Calculated properties

Crystal  System  Theory  Remark  dTS(C–Cl), reacting atoms [Å]  dTS(Mo–O), reacting atoms [Å]  dTS(C–O), reacting atoms [Å]  dTS(Mo–Cl), reacting atoms [Å]
wurtzite CoO(0001) with 5.7 bridging OH per nm² (a model of cobalt's native oxide)  reaction O-[C6H11]* + MoCl5 → O-MoCl4* + [C6H11]Cl* at a full inhibitor layer of 3-hexyne (bound by hexyne + H* → C6H11*; 2.8 per nm²), 1.40 nm² cell  r2SCAN+rVV10  an unconfirmed saddle; other bonds change too  1.83  1.77  2.00  2.64